formula  space group  system  functional  remark  result  experiment
PbSnLa4O10  P2/m, monoclinic  +3% uniaxial strain along [010]  r²SCAN+rVV10  -  computed band-gap energy 1.5 eV  -
Al2Os3Mn  Cmmm, orthorhombic  at 8 GPa  TASK  -  magnetization M 0.4 μ_B/atom  -
CH3Br  P21/c, monoclinic  -  DFT-LDA  doubtful  hole effective mass mh* harmonically averaged over directions 3.086 mₑ  -
TaZrHfS6  P3m1, trigonal  at 0.5 GPa  r²SCAN+D3(BJ)  -  density of states within about 0.2 eV of the Fermi energy 0.283 states/eV per atom  -
Ni3Co3Mo2  P-6m2, hexagonal  on the lattice of Mo2Ru3Ni3  r2SCAN meta-GGA  -  average nearest-neighbor distance 2.591 angstrom; average distance from the Co site to its 12 nearest neighbors 2.634 angstrom  -
Ru6MoCr  P-6m2, hexagonal  +1% uniaxial strain along [11-20]  GGA-PBEsol  -  volume 13 A^3/atom  -
Rh2MoTaTi2  P4mm, tetragonal  -  r2SCAN meta-GGA  -  density of states within about 0.2 eV of the Fermi energy 0.929 states/eV per atom  -
AlCuS2  P42/m, tetragonal  -  r²SCAN+D3(BJ)  -  hole effective mass mh* harmonically averaged over directions 1.040 mₑ  AlCuS2 (I-42d): hole mass = 1.1 m_e (single crystal, heavy holes, topmost valence band V1, from exciton translation mass 1.0-1.3, exciton reflectivity analysis)